Calculated properties

Within GFN1-xTB (tight binding), Ag5Cl3Br2 [Immm, orthorhombic] is found to have a hole mass (harmonic mean over directions) of 1.004 m_e, a shear modulus (Hill average) of 8.35 GPa, a Young's modulus (Hill average) of 23.89 GPa, a highest zone-centre vibration of the computed cell of 194.6 cm⁻¹, a Poisson's ratio (Hill average) of 0.431 and a longitudinal speed of sound in a polycrystal of 3.448 km/s.

Within PBEsol, Y2Sc6AlGaN10 [P1, triclinic] is found to have a density of 4.958 g/cm³, a mean distance to the nearest neighbour of 2.167 Å, a lattice constant a of 5.507 Å, a lattice constant b of 6.361 Å, a lattice constant c of 7.183 Å and a mean distance from Al to its 6 nearest neighbours of 2.186 Å.